First-principles data

| formula | system | theory | remark | log10 of the rate of crossing the barrier in s⁻¹ (from the gas at 1 Torr, per free site, 100 °C) | log10 of the rate of crossing the barrier in s⁻¹ (from the gas at 1 Torr, per free site, 200 °C) | log10 of the rate of crossing the barrier in s⁻¹ (from the gas at 1 Torr, per free site, 300 °C) | log10 of the rate of crossing the barrier in s⁻¹ (from the gas at 1 Torr, per free site, 400 °C) | log10 of the rate constant of crossing the barrier in s⁻¹ (from the adsorbed state, 100 °C) | log10 of the rate constant of crossing the barrier in s⁻¹ (from the adsorbed state, 200 °C) |
|---|---|---|---|---|---|---|---|---|---|
| hydroxylated (101) surface of α-cristobalite SiO2, 4.9 OH nm⁻², all single silanols | reaction O-Si(OEt)3* + O3 → O-Si(OEt)2(OCHMe-OOOH)* (oxidant's insertion; following O-H* + Si(OEt)4 → O-Si(OEt)3* + EtOH; the grafted Si is bonded to one O of the surface), surface cell area 1.63 nm² | transition-state theory on HSE06-D3(BJ)//r2SCAN+rVV10 | not checked against measurements; one determinant describes ozone poorly | -2.1 | -1.1 | -0.5 | 0.0 | 4.9 | 6.3 |